Simulation summary

We ran DFT (LDA) on the NaScS2 (11-20) surface (R-3m, No. 166) (7.4 Å thick film) and found that its electron affinity (EA) is 3.45 eV. When Li3VO4 (P2/c, No. 13) is calculated with DFT (LDA), the me* is 3.24 m0. When a neutral Al-on-Mg antisite (next to 1 Al, 1 Cu and 10 Mg) in Mg14CuAl (P-6m2) (48-atom cell, from the pure elements) is calculated with hybrid DFT (HSE06) (remark: doubtful: it includes the strain energy of another functional's geometry), the formation energy is 0.11 eV. We ran DFT-PBEsol on a neutral Sn vacancy in Sr3RhIn3Sn2 (P31m) (27-atom cell, from the pure elements) and found that its formation energy is 1.03 eV. We ran DFT (r2SCAN) on Si(Ga) (site 1 of 3) in In3Ga3P5As (Pm, No. 6) (on 1 of 6 sublattice sites) (remark: doubtful) and found that its substitution energy is 1.55 eV. We ran vdW-DF3-opt1 on Ta2WB2 (P4/mbm, No. 127) and found that its calculated E_gap is 0.00 eV. When Sc4Ge2O (I4/mmm, No. 139) is calculated with MACE-MPA-0 (machine-learned potential), the GH is 48.87 GPa, the Hill Young's modulus EH is 121.7 GPa, the elastic stiffness c11 is 170.9 GPa, the elastic stiffness c12 is 44.80 GPa, the elastic stiffness c13 is 35.51 GPa and the elastic stiffness c33 is 146.4 GPa. We ran DFT-PBEsol on the Ba7GaBi2O2 (100) surface (I4/mmm, No. 139) (7.9 Å thick film) and found that its DOS within ~0.2 eV of EF is 0.769 states/eV per atom. When Ta substituting for V in VW2Si6 (I4/mmm) (1 in 4) is calculated with DFT (r2SCAN), the unit cell dimension a is 3.194 angstrom, the c-axis length is 23.47 angstrom, the avg. dopant–NN distance (10 neighbors) is 2.628 angstrom and the change in average atomic volume is 1.241 %. When ZnCdSn2O6 (R3, No. 146) is calculated with DFT (r2SCAN), the me* is 0.20 m0. When Mg2Pd3Sn3 (P63/mcm) is calculated with DFT-PBEsol, the V/N is 19.2 A^3/atom. We ran PBEsol+D3(BJ) on the (001) surface of KBH4 (P42/nmc) (9.8 Å film) and found that its ionisation energy is 6.58 eV. When the PdHg (001) surface (P213, No. 198) (13.0 Å thick film) is calculated with DFT-PBEsol, the DOS within ~0.2 eV of EF is 0.320 states/eV per atom. When SrCa5O6 (C2/m) is calculated with hybrid DFT (HSE06), the E_f is -2.94 eV atom⁻¹. When Cl(Li)× in LiOsCl6 (C2/m, No. 12) (supercell size: 32 atoms, reference: pure elements) is calculated with DFT (r2SCAN) (remark: doubtful: it includes the strain energy of another functional's geometry), the formation energy is 4.98 eV. We ran HISS on the (10-10) surface of MgHfSn2 (R-3m) (5.7 Å film) (remark: doubtful) and found that its DOS within ~0.2 eV of EF is 0.414 states/eV per atom. We ran hybrid DFT (HSE06) on Si(Al) in Nb4AlC2P (P-6m2, No. 187) (on 1 of 4 sublattice sites) and found that its substitution energy is 0.13 eV. We ran LAK on the Pb2HgS3 (010) surface (C2/m, No. 12) (14.8 Å thick film) and found that its calculated E_gap is 1.20 eV. When a nanosheet of AgBrCl (Cm, No. 8) (3-layer slab) is calculated with HISS, the DOS within ~0.2 eV of EF is 0.673 states/eV per atom. When the Sr5Se4Te (100) surface (I4/m, No. 87) (9.9 Å thick film) is calculated with DFT-PBEsol, the ionisation energy is 4.42 eV. We ran DFT-PBEsol on the AuAl (101) surface (I4/mcm, No. 140) (10.5 Å thick film) and found that its DOS within ~0.2 eV of EF is 0.361 states/eV per atom. We ran hybrid DFT (HSE06) on the Ca2Hf3O8 (110) surface (C2/m, No. 12) (10.9 Å thick film) and found that its calculated E_gap is 5.21 eV. We ran DFT-PBEsol on Sn(Bi) in a sheet of MgBi2Te4 (on 1 of 8 sublattice sites) (remark: doubtful: it includes the strain energy of another functional's geometry) and found that its substitution energy is 0.24 eV. When PdPt3Ni4Ge2Ti2 (I4mm, No. 107) is calculated with optPBE-vdW (remark: doubtful: it includes the strain energy of another functional's geometry), the energy of mixing ΔE_mix (reference states: Pd2Ni2GeTi and Pt2Ni2GeTi, both in space group P4mm) is -18.52 meV/atom. We ran DFT (r2SCAN) on V(Al)× (next to 8 Al, 2 Cu and 2 Ta) in TaMoCuAl8 (Cm, No. 8) (supercell size: 33 atoms, reference: pure elements) and found that its formation energy is 1.64 eV. We ran DFT-PBEsol on a (010) thin film of Ge9C (slab thickness of about 8 Å) and found that its ionisation energy is 4.63 eV. When the TiSi3C4 (010) surface (Cm, No. 8) (7.8 Å thick film) is calculated with hybrid DFT (HSE06), the ionisation energy is 5.29 eV. We ran hybrid DFT (HSE06) on the Ca2Ta2O7 (110) surface (C2/m, No. 12) (16.3 Å thick film) and found that its electron affinity (EA) is 1.90 eV. We ran DFT-PBEsol on the CoAg3Al3 (11-20) surface (R3m, No. 160) (7.1 Å thick film) and found that its specific surface energy is 1.21 J/m². We ran EAM (force field) on TiW3 (Fm-3m) and found that its V/N is 16.3 A^3/atom. When Cl(Se) in a sheet of PtTa2S4Se2 (on 1 of 10 sublattice sites) is calculated with hybrid DFT (HSE06), the DOS within ~0.4 eV of EF is 0.080 states/eV per atom. When the (001) surface of Sr2Pt2Al3 (C2/m) (19.4 Å film) is calculated with DFT (r2SCAN), the specific surface energy is 1.04 J/m².